Y4C2Se (R-3m, No. 166) by r²SCAN+rVV10 -> Y 4d PDOS at EF (states/eV/Y atom) 0.50, C 2p PDOS at EF (states/eV/C atom) 0.079, Se 4p PDOS at EF (states/eV/Se atom) 0.034
KCuScS3 (P21/m, No. 11) by DFT-r2SCAN -> Cu 3d PDOS at EF (states/eV/Cu atom) 0.93, Sc 3d PDOS at EF (states/eV/Sc atom) 0.11, S 3p PDOS at EF (states/eV/S atom) 0.74
Ni3Ir (C2/m, No. 12) by DFT-r2SCAN -> Ni 3d PDOS at EF (states/eV/Ni atom) 0.99, Ir 5d PDOS at EF (states/eV/Ir atom) 0.87
VWMnCo9 (R3m, No. 160) by DFT-r2SCAN -> V 3d PDOS at EF (states/eV/V atom) 0.34, W 5d PDOS at EF (states/eV/W atom) 0.48, Mn 3d PDOS at EF (states/eV/Mn atom) 0.35, Co 3d PDOS at EF (states/eV/Co atom) 0.76
Sc5Sn3P (P63/mcm, No. 193) by DFT-r2SCAN -> Sc 3d PDOS at EF (states/eV/Sc atom) 0.51, Sn 5s PDOS at EF (states/eV/Sn atom) 0.006, Sn 5p PDOS at EF (states/eV/Sn atom) 0.14, P 3p PDOS at EF (states/eV/P atom) 0.18
CoGa3 (Pnma, No. 62) by DFT-r2SCAN -> Co 3d PDOS at EF (states/eV/Co atom) 0.81, Ga 4s PDOS at EF (states/eV/Ga atom) 0.045, Ga 4p PDOS at EF (states/eV/Ga atom) 0.23
Ti2C (R-3m) by DFT-r2SCAN -> Ti 3d PDOS at EF (states/eV/Ti atom) 0.91, C 2p PDOS at EF (states/eV/C atom) 0.054
MnPd3Te8 (C2/m, No. 12) by r²SCAN+rVV10 -> Mn 3d PDOS at EF (states/eV/Mn atom) 0.42, Pd 4d PDOS at EF (states/eV/Pd atom) 0.32, Te 5s PDOS at EF (states/eV/Te atom) 0.030, Te 5p PDOS at EF (states/eV/Te atom) 0.49
Sn3AsS6 (P21/m) by r²SCAN+rVV10 -> Sn 5s PDOS at EF (states/eV/Sn atom) 0.19, Sn 5p PDOS at EF (states/eV/Sn atom) 0.061, As 4s PDOS at EF (states/eV/As atom) 0.027, As 4p PDOS at EF (states/eV/As atom) 0.12, S 3p PDOS at EF (states/eV/S atom) 0.21
AgTe2O6 (P-31m, No. 162) by DFT-r2SCAN -> Ag 4d PDOS at EF (states/eV/Ag atom) 0.056, Te 5s PDOS at EF (states/eV/Te atom) 0.24, Te 5p PDOS at EF (states/eV/Te atom) 0.006, O 2p PDOS at EF (states/eV/O atom) 0.13
La2Pt4CuGe3 (P-4m2, No. 115) by DFT-r2SCAN -> La 5d PDOS at EF (states/eV/La atom) 0.51, La 4f PDOS at EF (states/eV/La atom) 0.065, Pt 5d PDOS at EF (states/eV/Pt atom) 0.30, Cu 3d PDOS at EF (states/eV/Cu atom) 0.11, Ge 4s PDOS at EF (states/eV/Ge atom) 0.030, Ge 4p PDOS at EF (states/eV/Ge atom) 0.36
SrZn2Sn2 (P4/nmm, No. 129) by DFT-r2SCAN -> Sr 4d PDOS at EF (states/eV/Sr atom) 0.14, Zn 3d PDOS at EF (states/eV/Zn atom) 0.007, Sn 5s PDOS at EF (states/eV/Sn atom) 0.038, Sn 5p PDOS at EF (states/eV/Sn atom) 0.31
FeNiSi2 (Cm, No. 8) by DFT-r2SCAN -> Fe 3d PDOS at EF (states/eV/Fe atom) 0.25, Ni 3d PDOS at EF (states/eV/Ni atom) 0.081, Si 3p PDOS at EF (states/eV/Si atom) 0.060
Al2SiO (I-42d) by DFT-r2SCAN -> Al 3p PDOS at EF (states/eV/Al atom) 0.040, Si 3p PDOS at EF (states/eV/Si atom) 0.094, O 2p PDOS at EF (states/eV/O atom) 0.006
Cr5Ir6Al (Immm, No. 71) by DFT-r2SCAN -> Cr 3d PDOS at EF (states/eV/Cr atom) 0.76, Ir 5d PDOS at EF (states/eV/Ir atom) 0.53, Al 3p PDOS at EF (states/eV/Al atom) 0.21
Au5Zn5Al2 (R-3m) by DFT-r2SCAN -> Au 5d PDOS at EF (states/eV/Au atom) 0.055, Zn 3d PDOS at EF (states/eV/Zn atom) 0.005, Al 3p PDOS at EF (states/eV/Al atom) 0.33